1. SnMgLi<sub>2</sub>S<sub>4</sub> (I-4, no. 82): DFT-r2SCAN calculated direct gap E<sub>g</sub>,dir 3.047 eV
2. ZrAg<sub>2</sub>Rb<sub>2</sub>Se<sub>4</sub> (C222, no. 21), 4 GPa: HSEsol calculated direct gap E<sub>g</sub>,dir 2.707 eV, median photon energy of the optical transitions 6.019 eV
3. GaB<sub>2</sub>N<sub>2</sub>As (Fmm2, no. 42): DFT-HSE06 calculated direct gap E<sub>g</sub>,dir 1.877 eV
4. Pb<sub>5</sub>Sn<sub>3</sub>O<sub>8</sub> (Cm, no. 8): evGW0@r2SCAN calculated direct gap E<sub>g</sub>,dir 2.462 eV
5. 2H-LiTaS2 (P63/mmc): DFT-r2SCAN calculated direct gap E<sub>g</sub>,dir 1.770 eV
6. CsICl<sub>6</sub> (R-3, no. 148), -4.5% isotropic strain within the (0001) plane: PBEsol+D3(BJ) calculated direct gap E<sub>g</sub>,dir 2.336 eV
7. CsYbS2 (P63/mmc): DFT-HSE06 (remark: 4f levels left out) calculated direct gap E<sub>g</sub>,dir 3.884 eV, Hill-averaged shear modulus G<sub>H</sub> 28.27 GPa, E<sub>VRH</sub> 70.50 GPa, elastic modulus C<sub>11</sub> 86.40 GPa, elastic modulus C<sub>12</sub> 27.15 GPa, elastic modulus C<sub>13</sub> 24.14 GPa
8. C38H52N2S2 (P-1): HISS calculated direct gap E<sub>g</sub>,dir 2.763 eV